First-principles data

RuPb2SbO6 (P4/mmm), at 4 GPa
functional: optB88-vdW
electronic density of states near the Fermi level (within about 0.2 eV): 0.351 states/eV per atom

Co3NiSi4 (R3)
functional: GGA-PBEsol
electronic density of states near the Fermi level (within about 0.2 eV): 0.389 states/eV per atom